{"formula": "Zr3Ir2Cu", "sg": "Cmmm", "case": "-3% uniaxial strain along [001]", "xc": "PBEsol", "remark": "doubtful", "energy relative to the unstrained cell [meV/atom]": 6.263}
{"formula": "ordered Cd0.2Zn0.8O", "sg": "I4/mmm, No. 139", "case": "under biaxial strain of +1% in the (001) plane", "xc": "MACE-MPA-0 (machine-learned potential)", "energy relative to the unstrained cell [meV/atom]": 1.104, "mean in-plane stress, positive in tension [GPa]": 1.567}